Compound  Symmetry  Method  Remark  Result
AlB2-type TaB2  P6/mmm  revTPSS  -  N(E) within ~0.4 eV of EF 0.319 states/eV per atom
PtLi  #187  PET-OMAD-S (machine-learned potential)  without LO-TO splitting  highest Γ-point phonon frequency 444 cm^-1